Computed values

[DFT (r2SCAN)] molybdenum chromium silicide Mo4CrSi3 [I4/mcm]: shear modulus = 131 GPa, E = 331 GPa, Poisson's ratio = 0.26, mass density = 7.80 g/cm³, incompressibility K = 232 GPa, universal anisotropy index A^U = 0.05
[DFT (r2SCAN)] intermetallic TaMo3 [Immm]: shear modulus = 115 GPa, E = 301 GPa, Poisson's ratio = 0.30, mass density = 12.1 g/cm³, incompressibility K = 257 GPa, universal anisotropy index A^U = 0.31
[DFT (r2SCAN)] intermetallic MnIr2Ga8 [C2/m]: shear modulus = 46.8 GPa, E = 120 GPa, Poisson's ratio = 0.28, mass density = 8.47 g/cm³, incompressibility K = 89.5 GPa, universal anisotropy index A^U = 2.6
[DFT (r2SCAN)] intermetallic FeCo7 [Fmmm]: shear modulus = 92.0 GPa, E = 240 GPa, Poisson's ratio = 0.31, mass density = 8.88 g/cm³, incompressibility K = 207 GPa, universal anisotropy index A^U = 2.3
[DFT (r2SCAN)] intermetallic Ti3CuGa2 [P4/mmm]: shear modulus = 71.8 GPa, E = 182 GPa, Poisson's ratio = 0.26, mass density = 6.37 g/cm³, incompressibility K = 129 GPa, universal anisotropy index A^U = 0.83
[DFT (r2SCAN)] Nb4SnB2As [P-6m2]: shear modulus = 110 GPa, E = 272 GPa, Poisson's ratio = 0.24, mass density = 7.76 g/cm³, incompressibility K = 176 GPa, universal anisotropy index A^U = 0.33
[r2SCAN+rVV10] Ag2In2Te3S [C2]: shear modulus = 13.7 GPa, E = 37.3 GPa, Poisson's ratio = 0.36, mass density = 5.79 g/cm³, incompressibility K = 44.7 GPa, universal anisotropy index A^U = 1.1
[DFT (r2SCAN)] intermetallic TaIr3 [P63/mmc]: shear modulus = 206 GPa, E = 517 GPa, Poisson's ratio = 0.25, mass density = 21.2 g/cm³, incompressibility K = 351 GPa, universal anisotropy index A^U = 0.10 [experiment: TaIr3 (Pm-3m): density = 20.6 g/cm³ (approximate)]
[DFT (r2SCAN)] calcium nickel ruthenium carbide Ca4Ni2RuC5 [C2/m]: shear modulus = 30.7 GPa, E = 82.5 GPa, Poisson's ratio = 0.34, mass density = 3.78 g/cm³, incompressibility K = 86.0 GPa, universal anisotropy index A^U = 4.8
[DFT (r2SCAN)] calcium nickel phosphide Ca2Ni6P3 [P-62m]: shear modulus = 70.2 GPa, E = 179 GPa, Poisson's ratio = 0.27, mass density = 5.67 g/cm³, incompressibility K = 130 GPa, universal anisotropy index A^U = 0.02
[DFT (r2SCAN)] intermetallic Zr6TiIn [P4/mmm]: shear modulus = 39.0 GPa, E = 103 GPa, Poisson's ratio = 0.32, mass density = 6.63 g/cm³, incompressibility K = 96.0 GPa, universal anisotropy index A^U = 1.4
[DFT (r2SCAN)] intermetallic YMg4Ga2 [Cmmm]: shear modulus = 33.1 GPa, E = 82.6 GPa, Poisson's ratio = 0.25, mass density = 3.58 g/cm³, incompressibility K = 54.4 GPa, universal anisotropy index A^U = 0.42
[DFT (r2SCAN)] half-Heusler HoNiSb: shear modulus = 64.9 GPa, E = 161 GPa, Poisson's ratio = 0.24, mass density = 9.23 g/cm³, incompressibility K = 102 GPa, universal anisotropy index A^U = 0.19
[DFT (r2SCAN)] intermetallic Mg6PtSn2 [Immm]: shear modulus = 19.2 GPa, E = 51.1 GPa, Poisson's ratio = 0.33, mass density = 4.45 g/cm³, incompressibility K = 50.5 GPa, universal anisotropy index A^U = 0.44
[r2SCAN+U] titanium vanadium fluoride TiVF6 [Fm-3m]: shear modulus = 42.8 GPa, E = 111 GPa, Poisson's ratio = 0.30, mass density = 2.95 g/cm³, incompressibility K = 92.3 GPa, universal anisotropy index A^U = 5.0
[DFT (r2SCAN)] Sr4Ta2O9 [P63/m]: shear modulus = 44.5 GPa, E = 115 GPa, Poisson's ratio = 0.30, mass density = 6.04 g/cm³, incompressibility K = 91.6 GPa, universal anisotropy index A^U = 0.17